Calculated properties

| crystal | space group | functional | remark | result |
|---|---|---|---|---|
| Ca5B3CN5 | I4mm | r2SCAN+rVV10 | - | magnetic moment 0.00 μB/atom |
| Mn3Al8O18 | R-3 | r2SCAN | the magnetic order is undecided | maximum on-site magnetic moment 2.41 Bohr magnetons; Js 0.14 T; energy gain of the FM state over the most stable alternative spin configuration -37 meV per magnetic atom |